[r2SCAN ΔSCF on r2SCAN+rVV10 geometries] bare NiSi(010), in the setting Pnma, whose b is the shortest axis, C atom (bonded to H, 2 C and Mg; one of 5 alike) of intact adsorbed MgCp2, coverage 0.89 per nm² (remark: not checked against measurements; the thin slab distorts; the surface is metastable, as it has a lower form; partly dissociated, with a bond stretched by over 18%; at best metastable, as a reacted form is lower): initial-state part of the C 1s shift (relative to C bonded to H, 2 C and Mg in gaseous MgCp2, after adding the adsorbate-free surface's work function) = 0.70 eV
[r2SCAN-D4//ωB97X-D3(BJ)] gaseous Al(OMe)3, name: trimethoxoaluminium (remark: not checked against measurements): vertical ionization energy = 9.30 eV, adiabatic ionization energy (the cation is rearranged) = 8.88 eV
[ωB97M-V without VV10//ωB97X-D3(BJ)] gaseous Ni(EtCp)F, name: (ethylcyclopentadienyl)fluoronickel (remark: not checked against measurements): mean static electronic polarizability = 14.6 Å³
[PBE0-D3(BJ)//ωB97X-D3(BJ)] gaseous SnCl4(NCMe), name: (acetonitrile)tetrachlorotin (remark: not checked against measurements): vertical ionization energy = 10.50 eV, adiabatic ionization energy = 9.57 eV, vertical electron affinity = 0.86 eV, adiabatic electron affinity (the anion is in loosely held pieces) = 2.69 eV, anion vertical detachment energy (the anion is in loosely held pieces) = 4.13 eV
[RPBE] Ag at the coincidence interface of Cu(111) with Ru(0001), one solute atom per 0.72 nm², matched at 13:12 surface cells, rotated by 16.1°, Ru strained by -2.7% and -2.7% (remark: the same calculation in r2SCAN missed its lab check; an idealized interface, with no sites tried inside the Ru; the conductor would break within itself first): Rice-Wang change in the work of separation per solute atom (negative if embrittling) (solute on the Ru fracture surface) = -0.39 eV
[HISS] Si-I, zinc in an interstitial position, net spin 1 μB at charge +1 and 0 μB at charge 0 (remark: such values missed their lab check): emission width at 0 K (electron capture at charge +1) = 0.04 eV, emission width at 0 K (hole capture at charge 0) = 0.05 eV
[DFT (r2SCAN)] amorphous InGaZnO4 of low density (5.53 g/cm³), Ga atom (bonded to 4 O; to 5 O without the defect; 3.11 Å from the defect) at interstitial H (charge -1; as a hydroxyl; nearest metals Ga at 2.4 Å, Zn at 2.5 Å, Zn at 2.5 Å, Zn at 2.9 Å and Ga at 3.1 Å) (remark: not checked against measurements; a learned potential made the glass; it may ionize in a larger cell; metals trap two of the electrons, and in HSE06 such forms are almost never as stable as charge +1; includes a lasting rearrangement of the glass; without the cell's charged background, about 0.2 eV higher per unit of positive charge; with the core hole its sign may differ): initial-state Ga 1s binding-energy shift (relative to its element's mean in the defect-free film) = 0.04 eV, initial-state Ga 1s binding-energy shift (relative to the same atom without the defect) = 0.01 eV
[r2SCAN+rVV10] rock salt ZnO with Mg on 75% of the cation sites, stress-free, one quasi-random Mg36Zn12O48 cell: mean Bader charge of Mg = 1.74 e, mean Bader charge of Zn = 1.31 e, mean Bader charge of O = -1.64 e
[HSE06 ΔSCF on r2SCAN+rVV10 geometries] Si0.5Ge0.5(100)-2×1 with 1 ML of H (one on every dimer atom), O atom (in C5H9O2; bonded to C, and to Si of the surface; accepting an H bond from O) of reacted acetylacetone (enol) (turned into C5H9O2 (with H from the slab, on Si)), coverage 0.82 per nm² (remark: one random arrangement of the alloy; other products may be lower): core-level O 1s binding energy (from the vacuum level of the adsorbate-free surface, calibrated to one measured line) = 536.27 eV
[rev-vdW-DF2] CCCCC/RhSi(011) (MnP-type, Si-terminated, axes b < a < c): net Bader charge on the adsorbate = -2.24 e, work function change on adsorption (one adsorbate per 1.58 nm²) = 0.11 eV, highest harmonic wavenumber of the adsorbate = 1845 cm-1
[rev-vdW-DF2] MoOBr2 adsorbed on Mo(321) (remark: a pose with a barely broken bond is lower; some starts fell apart, so it may be short-lived): zero-point energy change on adsorption = 0.02 eV, net Bader charge on the adsorbate = -1.57 e, work function change on adsorption (one adsorbate per 1.11 nm²) = 0.11 eV, highest harmonic wavenumber of the adsorbate = 464 cm-1
[transition-state theory on rev-vdW-DF2//r2SCAN+rVV10] OH-terminated amorphous Al2O3 (7.2 OH nm⁻²), MoCl5 adsorbed on a full inhibitor layer of trichloro(propyl)silane (bound by Si(nPr)Cl3 + H* → SiC3H7Cl2* + HCl; 2.7 per nm²), less one molecule per cell,, 1.11 nm² cell (remark: not checked against measurements; one patch of a glass that a learned potential made; the slab has a lower form; with estimated vibrations): Arrhenius activation energy of molecular desorption (400 °C) = 1.15 eV, log10 of the rate constant of molecular desorption in s⁻¹ (250 °C) = 7.2, log10 of the rate constant of molecular desorption in s⁻¹ (400 °C) = 9.7, log10 of the rate constant of molecular desorption in s⁻¹ (550 °C) = 11.3